Simulation summary

Q: What does PBEsol give for a substitutional tungsten impurity (W_{Ru}) in ruthenium (remark: this method missed its lab check)?
A: The minimum principal component of the elastic dipole tensor (positive = expansive) is 4.7 eV, the P_2, elastic dipole tensor eigenvalue with P_1 ≤ P_2 ≤ P_3 (positive for expansion) is 4.7 eV and the largest principal value of the elastic dipole tensor (positive for lattice expansion) is 5.8 eV.

Q: What does PBEsol give for anatase TiO2 with 3 Te for Ti in 8 formula units (one quasi-random cell, stress-free, space group P1, the ideal anatase cell's axes a ≤ b, single domain at 0 K and fixed strain) (remark: the same calculation in r2SCAN+rVV10 missed its lab check; the anatase cell is partly reconstructed; the cell is polar, so this may be a frozen ferroelectric's response)?
A: The c-axis relative permittivity between −1 and +1 MV/cm is 47.9, the field-induced polarisation along c at 1 MV/cm, stiffer sense is 4.12 μC/cm², the capacitive energy density on charging to 1 MV/cm along +c or −c, whichever is dielectrically stiffer is 2.04 J/cm³, the induced polarization P_ind at E = 1 MV/cm (along c, softer polarity) is 4.18 μC/cm² and the energy storage density at 1 MV/cm in the softer direction along the c axis is 2.10 J/cm³.

Task: estimate the ωB97M-V//ωB97X-D3(BJ) result for the gas-phase dissociative electron attachment e⁻ + TiCl4(NMe3) → TiCl3(NMe3) + Cl⁻ (remark: not checked against measurements).
Answer: thermochemical threshold E_th(0 K) -0.81 eV

Q: What does BEEF-vdW on rescaled rev-vdW-DF2 geometries give for one In atom filling a single Co vacancy 3.0 Å beneath the Co/Si-terminated (100) facet of CoSi (remark: the same calculation in rev-vdW-DF2 missed its lab check on pure metals; the clean slab may be magnetic; metastable, as a structure with a displaced host atom lies over 1 eV lower)?
A: The In-for-Co substitutional energy with μ(In) = E(InH3, gas) − (3/2)E(H2, gas) and μ(Co) = E(FM bulk Co) per atom is 1.80 eV.

Task: estimate the r2SCAN+rVV10 result for Mo(CO)6 on the 0.25 ML fcc-O (2×2) precovered Ir(111) surface (coverage 0.98 per nm², intact) (remark: partly dissociated, with a bond stretched by over 18%; at best metastable, as a reacted form is lower in r2SCAN+rVV10; a bond of the surface opens).
Answer: net QTAIM charge of the adsorbate 0.85 e and ΔΦ -0.61 eV

Q: What does r²SCAN give for P-for-Ru substitution at the Σ5 (310)[001] symmetric tilt grain boundary in RuAl of CsCl type (substituting for Ru on the boundary plane, one solute atom per 0.84 nm²) (remark: not checked against measurements; the solute relaxes over 1 Å off that site)?
A: The solute binding energy relative to a substitutional site in bulk RuAl, negative if bound is -0.86 eV.

Q: What does transition-state theory on RPBE//r2SCAN+rVV10 give for the reaction O-H* + O-Si(SiCl3)Cl2* → (O)2Si(SiCl3)Cl* + HCl (later ligand exchange; following O-H* + Si2Cl6 → O-Si(SiCl3)Cl2* + HCl; the grafted Si is bonded to one O of the surface; SiCl3 = trichlorosilyl) on amorphous InGaZnO4 with 6.9 OH/nm² (1.16 nm² cell) (remark: r2SCAN+rVV10 missed its lab check on barriers; may be largely strain; one patch of a glass that a learned potential made)?
A: The log10(k/s⁻¹) at 100 °C is 5.0, the log10(k/s⁻¹) at 200 °C is 6.6, the log10(k/s⁻¹) at 300 °C is 7.6 and the log10(k/s⁻¹) at 400 °C is 8.4.

Task: estimate the transition-state theory on RPBE//r2SCAN+rVV10 result for the reaction GaH(g) + H* → GaH2* (insertion in a surface bond) at a surface N atom on GaN(000-1) with adsorbed H (H on three top atoms in four, 1.05 nm² cell) (remark: not checked against measurements).
Answer: log10(rate/s⁻¹) per free site from the gas at 1 Torr, 700 °C 1.2, log10(rate/s⁻¹) per free site from the gas at 1 Torr, 900 °C 1.6, log10(rate/s⁻¹) per free site from the gas at 1 Torr, 1100 °C 1.9, common logarithm of the rate constant in s⁻¹ for the adsorbed reactant to cross the barrier at 700 °C 7.3, common logarithm of the rate constant in s⁻¹ for the adsorbed reactant to cross the barrier at 900 °C 8.3 and common logarithm of the rate constant in s⁻¹ for the adsorbed reactant to cross the barrier at 1100 °C 9.1

Q: What does ωB97M-V//PBE0-D3(BJ) give for gaseous Fe(C2Me2)(CO)4 (C2Me2: 2-butyne)?
A: The spin multiplicity of the ground state is 1.

Task: estimate the PBE0-D3(BJ)//ωB97X-D3(BJ) result for the gas-phase dissociation SnMe3(acac) → SnMe3 + acac (acac: acetylacetonato) (remark: not checked against measurements).
Answer: ΔE_diss(0 K) 3.14 eV

Q: What does rev-vdW-DF2//r2SCAN+rVV10 give for the reaction HfCl4 → HfCl3* + Cl* at a full inhibitor layer of C6H6 (bound by C6H6 → C6H5* + ½ H2; 2.7 per nm²) on clean (110) surface of tungsten (1.48 nm² cell) (remark: not checked against measurements)?
A: The reaction energy from the separated reactants to the adsorbed products is -0.38 eV.

Q: What does r²SCAN give for Co on Si's site in diamond cubic Si in Fd-3m (net spin 2 μB at charge -1 and 3 μB at charge -2) (remark: one charge would lose its carrier to a band; such values missed their lab check)?
A: The FWHM at 0 K of the luminescence from hole capture by a centre of charge -2 is 0.09 eV.

Q: What does HISS give for the N_O defect in a-In-Zn-O (In/Zn = 2/1) (mean over sites) (remark: a learned potential made the glass; not checked against measurements, and a related check on crystals missed; the sites that gave a value needn't be typical)?
A: The V_O filling energy per ½N2 (charge 0 vacant, -1 occupied, ε_F at the CBM, negative if energy is released) is 0.70 eV.

Task: estimate the transition-state theory on rev-vdW-DF2//r2SCAN+rVV10 result for the reaction O-H* + Hf(NMe2)4 → O-Hf(NMe2)3* + HNMe2 (Hf(NMe2)4 = tetrakis(dimethylamido)hafnium) at a full inhibitor layer of bis(dimethylamino)dimethylsilane (bound by SiMe2(NMe2)2 + H* → SiC4H12N* + C2H7N; 2.1 per nm²) on amorphous SiO2 with 4.1 OH/nm² (1.45 nm² cell, gas at 10 Pa) (remark: not checked against measurements; one patch of a glass that a learned potential made; the slab has a lower form; with estimated vibrations).
Answer: Arrhenius activation energy of the reaction from the adsorbed state at 250 °C 0.61 eV, common logarithm of the forward reaction rate coefficient (per second, from the adsorbed state) at 250 °C 5.4, decadic logarithm of the reverse reaction rate constant, k in s⁻¹, at 250 °C 4.9 and log10 of the reactive sticking coefficient at 250 °C -8.7

Q: What does r²SCAN give for a cobalt dopant on a boron site (Co_{B}) in c-boron nitride?
A: The QTAIM charge of the Co atom with the defect in the +2 charge state is 1.26 e, the QTAIM charge of the Co atom with the defect in the +1 charge state is 1.23 e, the QTAIM charge of the Co atom with the defect in the 0 charge state is 1.17 e and the QTAIM charge of the Co atom with the defect in the -1 charge state is 1.05 e.

Q: What does PBE0-D3(BJ)//ωB97X-D3(BJ) give for the reaction TaCl5(NH3)(g) + e⁻ → TaCl4(NH3)⁺(g) + Cl⁻(g) + e⁻ (remark: not checked against measurements)?
A: The thermochemical threshold E_th(0 K) is 6.89 eV.

Q: What does ωB97X-D3(BJ) give for gaseous V(O)H2⁺ (triplet, rearranged, cation of: dihydridooxovanadium)?
A: The d(V–O) is 1.524 Å and the minimum internuclear distance r_min(V–H) is 2.104 Å.

Q: What does RPBE give for the 71° mixed dislocation with Burgers vector 1/2⟨111⟩ in iron in Im-3m, no. 229 (Burgers vector 1/2⟨111⟩, line along ⟨111⟩, glide plane (110), dipole array with cores 21 Å apart) (remark: not checked against measurements)?
A: The dislocation core energy per unit length (core radius r_c = b) is 0.323 eV/Å, the dislocation energy per unit length, including core and elastic contributions is 0.948 eV/Å, the prelogarithmic energy factor is 0.320 eV/Å and the excess volume per unit length, ΔV/L is 4.4 Å³/Å.

Q: What does r²SCAN give for an O atom (bonded to 3 In and 1 Zn; 2.56 Å from the defect) at an O vacancy holding one H (charge -1; as H on metal; the missing O was bonded to 3 In and 1 Zn; nearest metals In at 1.9 Å, In at 2.2 Å, In at 2.2 Å, In at 2.4 Å and Zn at 2.9 Å) in amorphous oxide with a metal composition of In:Ga:Zn = 4:2:3 (remark: such values missed their lab check; a learned potential made the glass; it may ionize in a larger cell; metals trap two of the electrons, and in HSE06 such forms are almost never as stable as charge +1; the sign means little, as η is near 1)?
A: The ¹⁷O quadrupolar coupling constant C_Q is -3.10 MHz and the asymmetry parameter of the nuclear quadrupole interaction is 0.91.

Q: What does rev-vdW-DF2 give for Hf-substitutional Mo in freestanding ML 1T-HfSe2 (remark: depends on the cell's size; such values missed their lab check)?
A: The (2+/0) thermodynamic transition level above the valence band edge is -0.36 eV, the (2+/0) thermodynamic transition level below the conduction band edge is 0.92 eV and the position of the +2/0 defect transition level relative to E_vac is -6.05 eV.

Task: estimate the r2SCAN on r2SCAN+rVV10 geometries result for an O atom (in ClHHfO; bonded to H and Hf, and to Hf of the surface) of the adsorbed product of the step (O)2HfCl2* + H2O → (O)2HfCl(OH)* + HCl (earlier: HfCl4 binds at O-H and loses Cl as HCl, then the grafted group loses Cl as HCl to another O-H) on hydroxylated monoclinic HfO2(-111), with 2.3 terminal OH and 2.3 bridging OH per nm² (coverage 0.76 per nm²) (remark: the product may have lower forms).
Answer: ground-state partial charge on O from Bader analysis -1.33 e, O Bader charge (core-hole state, incl. hole charge) -0.99 e and increase in the adsorbate's Bader electron population with the core hole (an overestimate of the charge transfer) 0.27

Q: What does r²SCAN give for a Zn atom (neighbours O at 1.89, 1.96, 1.97 and 1.98 Å; nearest metal In at 2.91 Å) in amorphous oxide with a metal composition of In:Ga:Zn = 10:1:1 (defect-free, quenched sample 3) (remark: not checked against measurements; a learned potential made the glass)?
A: The Zn 1s binding energy shift in the initial-state approximation, relative to the Zn mean in the pristine film is -0.01 eV.

Task: estimate the HSE06 result for an arsenic dopant on an oxygen site (As_{O}) in monoclinic gallium oxide (on the O site with 3 Ga neighbours at a mean 1.87 Å, net spin 0 μB at charge +1 and 1 μB at charge 0, in a metastable form at charge 0) (remark: one charge is never the lowest (negative U); the host also self-traps holes; from an extrapolated curve; such barriers missed their lab check, and real ones can be far lower).
Answer: Marcus hole-capture barrier, q = 0 0.60 eV

Q: What does r2SCAN+rVV10 with PBEsol's Born charges and ε∞ give for Ca/Ta co-substituted rutile TiO2 (1 Ca and 2 Ta per 16 f.u., each replacing one Ti) (lowest arrangement found, stress-free, space group P1, the ideal rutile cell's axes a ≤ b, single domain at 0 K and fixed strain) (remark: this method missed its lab check; the rutile cell can't hold a distortion that may lower it; functionals disagree on how polar it is; the cell is polar, so this may be a frozen ferroelectric's response; undoped rutile TiO2 comes out much too soft)?
A: The mean static dielectric constant ε_0 is 174, the zero-frequency relative permittivity along a is 139, the ε_b(0) is 140 and the static ε_r along c is 243.

Q: What does r²SCAN give for an In atom (bonded to 5 O at 2.08 to 2.36 Å) in amorphous oxide with a metal composition of In:Ga:Zn = 3:1:1 (defect-free, quenched sample 4) (remark: such values missed their lab check, which had only other elements; a learned potential made the glass)?
A: The nuclear quadrupole interaction constant C_Q(¹¹⁵In) is -169 MHz and the asymmetry parameter of the nuclear quadrupole interaction is 0.67.

Q: What does BEEF-vdW on rescaled rev-vdW-DF2 geometries give for a single Ru_Mo defect on a site 4.0 Å under the stepped (321) surface of Mo (remark: the same calculation in rev-vdW-DF2 missed its lab check on pure metals)?
A: The substitution energy of Ru for Mo relative to bulk Ru and bulk Mo is 0.50 eV.

Task: estimate the HSE06 result for a fluorine–vacancy defect pair (F_{C}–Vac_{Si}) in 4H-silicon carbide (4H polytype, charge +2, spin 3/2, on the hexagonal site of Si and the quasi-cubic site of C, about Cs symmetry, nucleus: Si with 4 C at 1.85 to 1.90 Å, 1.85 Å from the atom with the most spin, mean of 2 alike, the lower in isotropic coupling's size of 2 such) (remark: a state with opposed spins is lower; not HSE06's ground state).
Answer: Voronoi atomic spin population ρ 0.010 electrons, spin-up minus spin-down s occupation in the atom's PAW sphere -0.004 electrons, spin-up minus spin-down p occupation in the atom's PAW sphere -0.009 electrons and integrated d spin density inside the atomic PAW sphere 0.012 electrons

Task: estimate the r2SCAN+rVV10 result for polar orthorhombic ZrO2 (space group 29) with cation-site Ga at 6.25% and compensating O vacancies on 1.56% of the O sublattice ((111) film at +2% biaxial strain, one quasi-random Zr30Ga2O63 cell) (remark: not checked against measurements).
Answer: orientationally averaged static dielectric constant, clamped cell 30.7, out-of-plane static dielectric constant at fixed strain 33.5, average high-frequency dielectric constant ε_∞ 4.96, static k value along the long a-axis at fixed strain 21.4, static dielectric tensor component ε_22 at constant strain 31.5 and ε_cc(0) at fixed strain, c being the polar axis 39.1

Task: estimate the r²SCAN result for polar orthorhombic (Pca2_1) HfO2, Si on 6.25% of cation sites, dopants filling adjacent cation planes in turn, planes normal to the polar phase's c axis (stress-free, Hf30Si2O64 cell, lowest unconstrained path found for polarization reversal in 32 formula units) (remark: not checked against measurements).
Answer: ΔE_sw (switching barrier) 18.1 meV per formula unit

Q: What does BEEF-vdW on rescaled rev-vdW-DF2 geometries give for the Si-terminated NbSi2(10-12) slab with P substituted at one Si site 4.1 Å below the surface (remark: the same calculation in rev-vdW-DF2 missed its lab check on pure metals)?
A: The substitutional incorporation energy (P source: gaseous PH3 minus 3/2 H2, Si sink: crystalline Si) is -0.34 eV.

Q: What does optB88-vdW//rev-vdW-DF2 give for the reaction Ti(NH2)CpCl2* → TiCp(NH)Cl2* + H* on N/Ti-terminated TiN(100) (remark: the same calculation in rev-vdW-DF2 missed its lab check; further bonds break past the saddle)?
A: The activation energy from the adsorbed reactant is 1.25 eV.

Task: estimate the LDA result for monoclinic (P21/c) HfO2 with Ce on 12.5% of the cation sites (stress-free, one quasi-random Hf28Ce4O64 cell) (remark: not checked against measurements).
Answer: energy relative to the polar orthorhombic Pca2_1 phase -17.9 meV per formula unit